{"compound": "Ta₂VSnSe₈", "space_group": "P3m1", "method": "LDA", "electronic DOS in a window of about ±0.4 eV centered on the Fermi energy [states/eV per atom]": 0.534, "spin polarization near the Fermi level [%]": 24.34, "max. atomic spin moment ms [μB]": 1.113}
{"compound": "Pb2CdSnTe4", "space_group": "Cccm", "system": "+0.8% uniaxial strain along [100]", "method": "r2SCAN", "electronic DOS in a window of about ±0.4 eV centered on the Fermi energy [states/eV per atom]": 0.075, "energy relative to the unstrained structure [meV/atom]": 0.301, "σ (uniaxial, tension positive) [GPa]": 0.409}
{"compound": "TiNbSb", "space_group": "Pnma", "method": "PBEsol", "electronic DOS in a window of about ±0.4 eV centered on the Fermi energy [states/eV per atom]": 0.614, "polycrystalline shear modulus in the Voigt-Reuss-Hill approximation [GPa]": 60.69, "Young's modulus (Voigt–Reuss–Hill average) [GPa]": 158.6, "energy relative to the I4mm phase [meV/atom]": -14.20, "ν (Hill average)": 0.306, "speed of sound (longitudinal, polycrystalline) [km s⁻¹]": 5.288}
{"compound": "MoTlOF₂", "space_group": "Imma", "system": "C2/m atomic arrangement", "method": "LDA (VWN)", "electronic DOS in a window of about ±0.4 eV centered on the Fermi energy [states/eV per atom]": 0.450}
{"compound": "VO", "space_group": "F4̄3m", "method": "WC", "remark": "not the ground state", "electronic DOS in a window of about ±0.4 eV centered on the Fermi energy [states/eV per atom]": 1.004, "spin polarization near the Fermi level [%]": 56.07, "max. atomic spin moment ms [μB]": 1.530}
{"compound": "ZrNi6Ge6", "space_group": "P6/mmm", "method": "r2SCAN", "electronic DOS in a window of about ±0.4 eV centered on the Fermi energy [states/eV per atom]": 0.582, "polycrystalline shear modulus in the Voigt-Reuss-Hill approximation [GPa]": 69.82, "Young's modulus (Voigt–Reuss–Hill average) [GPa]": 183.7, "elastic tensor component C11 [GPa]": 231.9, "elastic tensor component C12 [GPa]": 121.6, "elastic tensor component C13 [GPa]": 106.3}
{"compound": "In₂BiS₄", "space_group": "Imma", "system": "+4.5% uniaxial deformation along [010], cell otherwise fixed", "method": "r2SCAN", "remark": "doubtful: the average over energy may be far from the value at the Fermi level itself, and can even change the other way", "electronic DOS in a window of about ±0.4 eV centered on the Fermi energy [states/eV per atom]": 0.254}
{"compound": "MnFe₅Ga₆", "space_group": "Immm", "method": "r2SCAN", "remark": "not the ground state", "electronic DOS in a window of about ±0.4 eV centered on the Fermi energy [states/eV per atom]": 0.544, "spin polarization near the Fermi level [%]": -35.42, "max. atomic spin moment ms [μB]": 3.411}